{"formula": "TiSiO4", "sg": "Cmcm", "xc": "PBEsol", "energy per atom referenced to the F-43m structure [meV atom⁻¹]": 75.37}